[rev-vdW-DF2] reaction Al(acac)(CH3)* → Al(acac)* + CH3* on Al-terminated θ-CuAl2(001), acac: acetylacetonate: Al-C bond length in the transition state (breaking bond) = 2.59 Å, absolute value of the transition-state imaginary frequency, frozen slab = 82 cm-1, net adsorbate charge at the transition state from Bader analysis = -0.61 e, E_ZPE(TS) − E_ZPE(IS) = -0.03 eV
[rev-vdW-DF2] reaction Al(N(CH3)2)2(EtCp)* → Al(N(CH3)2)2* + (EtCp)* on Al/Ni-terminated NiAl(110) (remark: an earlier saddle may be higher): Al-C bond length in the transition state (breaking bond) = 3.07 Å, absolute value of the transition-state imaginary frequency, frozen slab = 74 cm-1, net adsorbate charge at the transition state from Bader analysis = -0.23 e, E_ZPE(TS) − E_ZPE(IS) = -0.10 eV